Computed values

molybdenum [Im-3m, #229], compressive loading in the [100] direction, uniaxial stress state | r2SCAN meta-GGA | E (small strain): 406 GPa
palladium [Fm-3m, #225], (111) coherent twin boundary, 2% in-plane biaxial tension (strain) | r2SCAN meta-GGA (remark: rough) | dilatation normal to the fault plane: 0.02 angstrom
amorphous InGaZnO4 of low density (5.53 g/cm³), O atom (bonded to 2 In and 1 Zn at 1.94 to 2.07 Å), defect-free, quenched sample 5 | r²SCAN with semicore states (remark: such values missed their lab check; a learned potential made the glass) | ¹⁷O QCC (C_Q): 4.74 MHz
gas-phase dissociative electron attachment e⁻ + Cu(NH2)(acac) → Cu(NH2) + acac⁻, acac: acetylacetonato | ωB97M-V//ωB97X-D3(BJ) (remark: not checked against measurements; the double hybrid and the other functionals disagree) | thermochemical threshold E_th(0 K): 0.47 eV
non-crystalline HfO2 with 6.7 surface OH groups per square nanometer, reaction Hf(NMe2)4 → HfC8H24N4(H)* (in which the surface's O-H bond parts, with what it took from the surface in brackets; Hf(NMe2)4 = tetrakis(dimethylamido)hafnium) at a full inhibitor layer of butylamine (bound by BuNH2 + OH* → C4H10N* + H2O; 4.2 per nm²), in-plane cell area 1.19 nm², pressure of the gas 10 Pa | transition-state theory on ωB97M-V//r²SCAN+rVV10 (remark: not checked against measurements; an unconfirmed saddle; one patch of a glass that a learned potential made; with estimated vibrations) | Arrhenius E_a of the reaction from the adsorbed state at 250 °C: 0.90 eV | log10(k/s⁻¹) from the adsorbed state at 250 °C: 1.2 | log10 of the forward turnover frequency in s⁻¹ at 250 °C, neglecting the reverse reaction: -9.6
reaction (Cp)* → CHCHCHCHCH* on Si-terminated TaSi2(10-12) | harmonic transition-state theory on RPBE//rev-vdW-DF2 | log10 of the forward rate coefficient in s⁻¹ at 200 °C: 0.7 | log10 of the forward rate coefficient in s⁻¹ at 300 °C: 2.8 | log10 of the forward rate coefficient in s⁻¹ at 400 °C: 4.2 | log10(k_rev/s⁻¹) at 300 °C: 4.4
gaseous SiHClBrI, name: bromochloroiodosilane | r²SCAN-D4//ωB97X-D3(BJ) (remark: not checked against measurements) | AEA: 1.29 eV | first VDE of the corresponding monoanion: 2.70 eV
bare W(110) surface, HfCl4 adsorbed on a full inhibitor layer of diethyl disulfide (bound by Et2S2 → 2 C2H5S*; 2.7 per nm²), in-plane cell area 1.48 nm², pressure of the gas 10 Pa | transition-state theory on rev-vdW-DF2//r²SCAN+rVV10 (remark: not checked against measurements; with estimated vibrations) | log10 θ_eq of the intact molecule at 250 °C, neglecting reactions: -9.3
La:HfO2 (polar Pca2_1, 12.5% cation substitution, dopants clustered on adjacent sites, compensating vacancies on 3.12% of O sites), mechanically free, Hf28La4O62 cell, monodomain, long axis as 1, polarization as 3, sign of P taken from the fluorite reference | r²SCAN+rVV10 (remark: not checked against measurements; the polar phase is strongly distorted; uncertain, as one strain is very soft) | piezoelectric strain coefficient d31: 0.2 pm/V | piezoelectric strain coefficient d32: -2.6 pm/V | piezoelectric strain coefficient d15: 5.4 pm/V | piezoelectric strain coefficient d24: 21.6 pm/V
Al2O3, recoiling Al atom, corundum structure, bonded to 6 O, 190-atom cell at 0 K, kicked about 3° off [11-20], 29° from pointing at a bonded neighbour, on a line that passes 0.2 Å from the Al atom 4.8 Å ahead, one trajectory after a recoil of 42.8 eV | HSE06 on r²SCAN geometries (remark: not checked against measurements) | max. PE over trajectory frames (perfect lattice taken as zero): 27.33 eV
an isolated pair of neutral O and Lu atoms, lowest electronic state found, head-on collision, by centre-of-mass energy | scalar-relativistic MP2 (remark: not checked against measurements) | closest-approach distance at 1 eV: 1.328 angstrom | closest-approach distance at 3 eV: 1.293 angstrom | closest-approach distance at 10 eV: 1.201 angstrom | closest-approach distance at 30 eV: 1.052 angstrom | closest-approach distance at 100 eV: 0.853 angstrom | closest-approach distance at 300 eV: 0.668 angstrom
oxygen vacancy with incorporated hydrogen near the interface between amorphous HfO2 and the amorphous In3GaZn2O8 beneath it, depth in a-In3GaZn2O8 = 6.4 Å, relative to interface 1 | r2SCAN meta-GGA (remark: one site in one model; a lower structure may be missing; the passivant doesn't stay bonded at the defect; a nearby site is lower; a lower state of another sort isn't counted; not checked against measurements) | passivation reaction energy referenced to H2 molecules, with the Fermi level at mid-gap of amorphous In3GaZn2O8 (negative = exothermic): -1.04 eV